{"compound": "Fe2CoNiB2", "space_group": "Fmm2", "system": "(110) facet, 3.6 Å thick layer", "method": "PBEsol", "workfunction [eV]": 4.24}